First-principles data

Calculations on trigonal InGaAlN3 (P3m1) (+2% uniaxial strain along [0001]) with TASK yield a computed lowest direct bandgap of 1.561 eV.

With HSE06, we obtain for rhombohedral LaCuO3 a computed energy band gap of 0.00 eV.